DFT results

| compound | functional | ΔE vs. fluorite phase [meV atom⁻¹] |
|---|---|---|
| tetragonal zirconium(IV) oxide | MACE-MPA-0 (machine-learned potential) | -32.78 |
| baddeleyite-type hafnium(IV) oxide | r²SCAN | -83.71 |